| crystal | symmetry | functional | result |
|---|---|---|---|
| monoclinic Sc8Ga2Bi | C2/m | r²SCAN | N(EF) 0.75 per eV per atom |
| orthorhombic Mg2Pt5Sn | Pbam | r²SCAN | reflectance at 450 nm 61 %; reflectance at 550 nm 68 %; reflectance at 633 nm 70 %; reflectance at 650 nm 70 % |